Simulation summary

- Yb2PdAuSb2 (space group P-4m2, #115): HSEsol D(E) averaged from about 0.2 eV below to about 0.2 eV above EF 0.417 states/eV per atom